With TPSS, we obtain for NbW2GeSi5 [Cm] a N(E) within ~0.4 eV of E_F of 0.237 states/eV per atom. Calculations on substitutional Ge on the In site (Ge_In) (next to 2 As and 2 Sb) in In2Ga3AlSbAs5 [Cm] (1 out of 6) with PBE+D3 (remark: doubtful) yield a substitutional energy of 0.4 eV. With AM05, we obtain for the (110) surface of TiGeSi [F222] (6.4 Å film) a calculated VBM–CBM gap of 0.0 eV. Calculations on HfTaSe3Te [Pm] with r2SCAN yield a N(E) within ~0.4 eV of E_F of 0.398 states/eV per atom. With PBEsol, we obtain for the (010) surface of α-CsSO2F [Pnma] (12.6 Å film) a calculated VBM–CBM gap of 4.2 eV. With PBE, we obtain for MoFeCuMg [P4mm] a net magnetization of 0.6 μB/atom. Calculations on a neutral interstitial Cu atom (Cu_i) in wurtzite boron phosphide (36-atom host supercell, B-rich regime) with PBEsol (remark: doubtful: it includes the strain energy of another functional's geometry) yield a formation energy E_f of 4.7 eV. With PBE, we obtain for Ga2PN [P-4m2] a calculated VBM–CBM gap of 0.0 eV.